{"formula": "C2 Mo1 N1 Sc2 (10-14)", "sg": "P63/mmc", "xc": "r2SCAN", "surface energy [J/m2]": 2.0}